MACE-MPA-0 (machine-learned potential) run on HfTa2N3 (P-3m1) finished: cell volume per atom = 11.2 Å3/atom
GGA-PBEsol run on Cs2AgBiBr6 (Fm-3m) finished: average electron effective mass = 0.28 mₑ